formula; symmetry; case; method; result; experimental value
monoclinic Ca-Ni-Sn compound Ca₃Ni₂Sn₄; C2/m, #12; aluminum substituting for tin (9-fold site), 1 in 16; r2SCAN+rVV10; DOS near E_F (about ±0.4 eV) 0.485 states/eV per atom; -
Mg5Ag2Zn; Pbam; Ga substituting for Zn, 1 in 4; HSE12s; DOS near E_F (about ±0.4 eV) 0.253 states/eV per atom; -
A15 triniobium germanide; -; tantalum substituting for germanium, 1 in 8; HSE06; DOS near E_F (about ±0.4 eV) 0.755 states/eV per atom; -
cubic perovskite BaNbO₃; Pm3̄m, #221; tungsten substituting for niobium, 1 in 7; r2SCAN+SOC; DOS near E_F (about ±0.4 eV) 0.262 states/eV per atom; -
tetragonal Y-Ir-Ni-Ga compound Y₂IrNi₃Ga₄; P4̄m2, #115; neutral missing gallium atom (site 1 of 3), 30-atom cell; r2SCAN; DOS near E_F (about ±0.4 eV) 0.538 states/eV per atom; -
L12 MnNi₃; Pm3̄m, #221; -; OFR2; "DOS near E_F (about ±0.4 eV) 0.942 states/eV per atom; spin polarisation near the Fermi level 2.98 %; largest local magnetic moment (spin contribution) 3.388 Bohr magnetons"; ordered moment = 3.18 μB (for Mn, ordered alloy, average Mn moment)
orthorhombic Ti-Ni-Cu-Al compound TiNi₂CuAl₂; Amm2, #38; neutral boron interstitial, 24-atom cell; r2SCAN; DOS near E_F (about ±0.4 eV) 0.608 states/eV per atom; -
cubic Rh-Cu compound RhCu₇; Fm3̄m, #225; neutral carbon interstitial, 32-atom cell; HSE06; DOS near E_F (about ±0.4 eV) 0.227 states/eV per atom; -